Calculated properties

the reaction AlH3(N(CH3)3)* → AlH2(N(CH3)3)* + H* on Al/Sc-terminated Al3Sc(111) precovered with 3.0 (Cp) per nm² (supercell area of 2.03 nm²) was studied in rev-vdW-DF2 (remark: this method missed its lab check on clean surfaces' barriers; the surface itself rearranges; may include a further rebuilding of the surface; no saddle, as the path falls straight to the products), where its peak energy of the proposed reaction pathway with respect to the adsorbed reactant equals 0.09 eV and its maximum energy along the proposed reaction path, relative to the gas-phase reactant equals -1.18 eV. decomposition of Si3H8* to SiH3SiH2* + SiH3* on t-WSi2(112) with Si termination and a precoverage of 9.6 CO/nm² (supercell area of 1.24 nm²) was studied in r2SCAN+rVV10//rev-vdW-DF2 (remark: the same calculation in rev-vdW-DF2 missed its lab check on clean surfaces' barriers; the surface itself rearranges; the layer rearranges into a lower form than its reference; the layer has a lower arrangement that the search missed; counts from the reactant's rearranged layer; the search may have missed a lower arrangement of the layer; may include a further rebuilding of the surface; the layer is metastable; a lower path may have been missed; no saddle, and the path may rise further), where its peak energy of the proposed reaction pathway with respect to the adsorbed reactant equals 2.92 eV.